Computed values

At the LAK on r²SCAN geometries level, an O atom (bonded to 1 Ga and 2 Zn; 3.21 Å from the defect) at interstitial H (charge +1; as a hydroxyl; nearest metals Ga at 2.5 Å, Zn at 2.6 Å, In at 2.7 Å, Zn at 2.8 Å and In at 3.0 Å) in amorphous In-Ga-Zn oxide (In:Ga:Zn = 2:1:1) (remark: such values missed their lab check; a learned potential made the glass; includes a lasting rearrangement of the glass) shows a ¹⁷O quadrupole coupling C_Q (eQV_zz/h) of 3.74 MHz. At the HSE06 on r²SCAN geometries level, an O atom (bonded to 2 In, 1 Ga and 1 Zn; 2.93 Å from the defect) at an O vacancy holding one H (charge -1; as H on metal; the missing O was bonded to 2 In and 2 Zn; nearest metals Zn at 1.8 Å, In at 2.1 Å, Zn at 2.1 Å, In at 2.4 Å and Ga at 3.3 Å) in melt-quenched amorphous InGaZnO4 (quench rate 270 K/ps) (remark: such values missed their lab check; a learned potential made the glass; it may ionize in a larger cell; metals trap two of the electrons, and in HSE06 such forms are almost never as stable as charge +1) shows a ¹⁷O quadrupole coupling C_Q (eQV_zz/h) of -1.93 MHz. According to DFT-r2SCAN, an O atom (bonded to 2 Ga and 1 Zn; 3.35 Å from the defect) at an O vacancy holding two H (charge +2; as one H on metal and a hydroxyl; the missing O was bonded to 1 Ga and 3 Zn; nearest metals Ga at 1.7 Å, Zn at 2.1 Å, Zn at 2.2 Å, Zn at 2.7 Å and Ga at 3.0 Å) in amorphous oxide with a metal composition of In:Ga:Zn = 1:3:2 (remark: such values missed their lab check; a learned potential made the glass; includes a lasting rearrangement of the glass) has a ¹⁷O quadrupole coupling C_Q (eQV_zz/h) of 5.32 MHz and a ηQ of 0.42. According to HSE06 on r²SCAN geometries, an O atom (bonded to 1 Ga and 3 Zn; 3.35 Å from the defect) at an O vacancy holding one H (charge -1; as H on metal; the missing O was bonded to 2 In and 2 Zn; nearest metals Zn at 2.0 Å, Zn at 2.1 Å, In at 2.1 Å, In at 2.3 Å and In at 3.7 Å) in amorphous oxide with a metal composition of In:Ga:Zn = 5:1:6 (remark: such values missed their lab check; a learned potential made the glass; metals trap two of the electrons, and in HSE06 such forms are almost never as stable as charge +1; includes a lasting rearrangement of the glass) has a ¹⁷O quadrupole coupling C_Q (eQV_zz/h) of -2.45 MHz. According to LAK on r²SCAN geometries, an O atom (neighbours Ga at 1.82 Å (which has 4 O), Ga at 1.90 Å (4 O), In at 2.25 Å (5 O), In at 2.56 Å (7 O); 2.57 Å from the defect) at an O vacancy (charge +2; the missing O was bonded to 2 In and 1 Ga; nearest metals Ga at 2.5 Å, In at 2.5 Å, In at 2.6 Å, Ga at 2.7 Å and In at 3.4 Å) in amorphous In-Ga mixed oxide with a molar In-to-Ga ratio of 1:1 (remark: such values missed their lab check; a learned potential made the glass) has a ¹⁷O quadrupole coupling C_Q (eQV_zz/h) of 4.50 MHz and a ηQ of 0.36. According to DFT-r2SCAN, an O atom (bonded to 1 In, 1 Ga and 1 Zn at 1.82 to 2.11 Å) in amorphous In-Ga-Zn oxide (In:Ga:Zn = 4:2:3) (defect-free, quenched sample 6) (remark: such values missed their lab check; a learned potential made the glass) has a ¹⁷O quadrupole coupling C_Q (eQV_zz/h) of 4.42 MHz and a ηQ of 0.77. At the HSE06 on r²SCAN geometries level, an O atom (bonded to 1 In, 1 Ga and 2 Zn; 3.80 Å from the defect) at interstitial H (charge -1; as a hydroxyl; nearest metals Zn at 2.5 Å, Zn at 2.5 Å, Zn at 2.5 Å, Ga at 3.2 Å and Ga at 3.2 Å) in amorphous In-Ga-Zn oxide (In:Ga:Zn = 1:2:1) (remark: such values missed their lab check; a learned potential made the glass; metals trap two of the electrons, and in HSE06 such forms are almost never as stable as charge +1; includes a lasting rearrangement of the glass) shows a ¹⁷O quadrupole coupling C_Q (eQV_zz/h) of -2.95 MHz. At the LAK on r²SCAN geometries level, an O atom (bonded to 2 Ga and 1 Zn; 2.92 Å from the defect) at interstitial H (charge -1; as H on metal; nearest metals Ga at 1.6 Å, In at 2.4 Å, Zn at 2.9 Å, Ga at 2.9 Å and Ga at 3.0 Å) in amorphous oxide with a metal composition of In:Ga:Zn = 1:3:6 (remark: such values missed their lab check; a learned potential made the glass; usually not the lowest form at this charge) shows a ¹⁷O quadrupole coupling C_Q (eQV_zz/h) of 5.00 MHz. According to DFT-r2SCAN, an O atom (bonded to 4 Ga at 1.91 to 2.23 Å) in amorphous-phase Ga2O3 (quenched, defect-free, sample ID 2) (remark: such values missed their lab check; a learned potential made the glass) has a ¹⁷O quadrupole coupling C_Q (eQV_zz/h) of -2.09 MHz and a ηQ of 0.81. At the LAK on r²SCAN geometries level, an O atom (bonded to 1 In, 1 Ga and 3 Zn; to 1 In, 1 Ga and 2 Zn without the defect; 3.31 Å from the defect) at interstitial H (charge +1; as a hydroxyl; nearest metals Zn at 2.3 Å, Zn at 2.4 Å, Zn at 2.4 Å, In at 2.5 Å and Zn at 2.6 Å) in amorphous oxide with a metal composition of In:Ga:Zn = 1:1:4 (remark: such values missed their lab check; a learned potential made the glass; includes a lasting rearrangement of the glass) shows a ¹⁷O quadrupole coupling C_Q (eQV_zz/h) of -2.00 MHz. At the HSE06 on r²SCAN geometries level, an O atom (bonded to 2 In and 1 Ga; to 3 In and 1 Zn without the defect; 1.88 Å from the defect) at interstitial H (charge -1; as a hydroxyl; nearest metals In at 2.5 Å, In at 2.6 Å, In at 2.6 Å, In at 2.7 Å and Zn at 3.4 Å) in amorphous oxide with a metal composition of In:Ga:Zn = 5:1:3 (remark: such values missed their lab check; a learned potential made the glass; it may ionize in a larger cell; metals trap two of the electrons, and in HSE06 such forms are almost never as stable as charge +1; includes a lasting rearrangement of the glass) shows a ¹⁷O quadrupole coupling C_Q (eQV_zz/h) of 4.98 MHz. At the LAK on r²SCAN geometries level, an O atom (bonded to 1 Ga and 2 Zn; 2.97 Å from the defect) at interstitial H (charge -1; as a hydroxyl; nearest metals Zn at 2.3 Å, Ga at 2.3 Å, Ga at 2.5 Å, Ga at 3.2 Å and Zn at 3.3 Å) in amorphous Ga-Zn oxide (Ga:Zn = 1:1) (remark: such values missed their lab check; a learned potential made the glass; it may ionize in a larger cell; metals trap two of the electrons, and in HSE06 such forms are almost never as stable as charge +1; includes a lasting rearrangement of the glass; the sign means little, as η is near 1) shows a ¹⁷O quadrupole coupling C_Q (eQV_zz/h) of -3.80 MHz.